When the monoclinic Eu$_{5}$Pd$_{2}$(001) surface (C2/c) (11.4 Å thick) is calculated with r2SCAN, the E$_{vac}$ − E$_{F}$ is 2.80 eV. We ran HISS on the trigonal InAl$_{2}$PSb$_{2}$(11-20) surface (P3m1) (6.4 Å thick) (remark: doubtful: this k-mesh is coarse for a metal) and found that its ionization potential (IP) is 5.59 eV.